DFT results

atomic H on the TiN(100) surface (hydrogen overlayer of 9.8 atoms/nm² (7 per cell), most loosely bound atom at its most stable binding site, others left adsorbed) was studied in rev-vdW-DF2 (remark: metastable, as a structure with two adatoms bonded lies lower), where its vibrational frequency of H in the fixed host (lowest of three modes) equals 513 cm⁻¹, its vibrational frequency of H in the fixed host (middle of three modes) equals 515 cm⁻¹ and its vibrational frequency of H in the fixed host (highest of three modes) equals 1478 cm⁻¹.